Calculated properties

With MACE-MPA-0 (machine-learned potential), we obtain for ordered Sr₀.₂₅Ca₀.₇₅S (space group Cmmm, orthorhombic) a polycrystalline shear modulus in the Voigt-Reuss-Hill approximation of 36.84 GPa, a VRH Young's modulus of 90.50 GPa, a polycrystalline Poisson's ratio ν (Hill average) of 0.228, a longitudinal wave velocity of the polycrystalline aggregate of 6.067 km/s, a speed of sound (shear waves, polycrystal) of 3.600 km/s and a Debye temperature from elastic constants of 408.4 K.
With SevenNet-0 (machine-learned potential), we obtain for SrNbP₂O₈ (space group C2/m, monoclinic) a polycrystalline shear modulus in the Voigt-Reuss-Hill approximation of 30.40 GPa, a VRH Young's modulus of 77.12 GPa, a polycrystalline Poisson's ratio ν (Hill average) of 0.269, a longitudinal wave velocity of the polycrystalline aggregate of 5.147 km/s, a speed of sound (shear waves, polycrystal) of 2.895 km/s and a Debye temperature from elastic constants of 396.6 K.
Calculations on TiMnRhPb (space group F4̄3m, cubic) with HSEsol yield a polycrystalline shear modulus in the Voigt-Reuss-Hill approximation of 105.2 GPa, a VRH Young's modulus of 269.1 GPa, a C11 of 322.8 GPa, a C12 of 143.1 GPa, a C44 of 116.9 GPa and a polycrystalline Poisson's ratio ν (Hill average) of 0.279.
With PET-OMAD-S (machine-learned potential), we obtain for ScZr₃C (space group Pm3̄m, cubic) a polycrystalline shear modulus in the Voigt-Reuss-Hill approximation of 57.56 GPa, a VRH Young's modulus of 147.6 GPa, a C11 of 210.0 GPa, a C12 of 64.54 GPa, a C44 of 49.20 GPa and a polycrystalline Poisson's ratio ν (Hill average) of 0.282.
Calculations on AgZnPO₄ (space group I4̄, tetragonal) with MACE-MPA-0 (machine-learned potential) yield a polycrystalline shear modulus in the Voigt-Reuss-Hill approximation of 19.71 GPa, a VRH Young's modulus of 52.69 GPa, a C11 of 88.59 GPa, a C12 of 51.33 GPa, a C13 of 39.33 GPa and a C33 of 61.34 GPa.
With MACE-MPA-0 (machine-learned potential), we obtain for YNiGa₂Al₄ (space group P4/mmm, tetragonal) a polycrystalline shear modulus in the Voigt-Reuss-Hill approximation of 46.99 GPa, a VRH Young's modulus of 119.1 GPa, a C11 of 151.5 GPa, a C12 of 51.65 GPa, a C13 of 58.86 GPa and a C33 of 127.6 GPa.
Calculations on BeCuAgGeS4 (space group I-4) with MACE-MPA-0 (machine-learned potential) yield a polycrystalline shear modulus in the Voigt-Reuss-Hill approximation of 25.46 GPa, a VRH Young's modulus of 68.07 GPa, a C11 of 89.01 GPa, a C12 of 58.55 GPa, a C13 of 58.09 GPa and a C33 of 98.46 GPa.
With MACE-MPA-0 (machine-learned potential), we obtain for Ba₃Mg₃AsP₂H₃ (space group R3, rhombohedral) a polycrystalline shear modulus in the Voigt-Reuss-Hill approximation of 29.55 GPa, a VRH Young's modulus of 73.36 GPa, a C11 of 103.8 GPa, a C12 of 48.31 GPa, a C13 of 25.10 GPa and a C33 of 53.99 GPa.